{"formula": "Hf3Na2N4", "sg": "R-3m, #166", "xc": "r2SCAN", "net magnetic moment μ [μB/atom]": 0.00}
{"formula": "Al3CoTi2", "sg": "Pmm2, #25", "xc": "r2SCAN", "remark": "the magnetic order is undecided", "net magnetic moment μ [μB/atom]": 0.02}
{"formula": "Ti16CuLu15O56", "sg": "C2/m, #12", "xc": "r2SCAN", "net magnetic moment μ [μB/atom]": 0.00}
{"formula": "Ti2MnFe3Si2", "sg": "R3m", "xc": "r2SCAN", "net magnetic moment μ [μB/atom]": 0.12}
{"formula": "ordered In0.25Ga0.75Te", "sg": "I422, #97", "xc": "r2SCAN+rVV10", "net magnetic moment μ [μB/atom]": 0.00}
{"formula": "NaRbCsPO4", "sg": "P213, #198", "xc": "r2SCAN", "net magnetic moment μ [μB/atom]": 0.00}
{"formula": "Ta9Bi2N4", "sg": "P-3", "xc": "r2SCAN", "net magnetic moment μ [μB/atom]": 0.00}
{"formula": "BiLaO2I2", "sg": "P4mm, #99", "xc": "r2SCAN+D4", "net magnetic moment μ [μB/atom]": 0.00}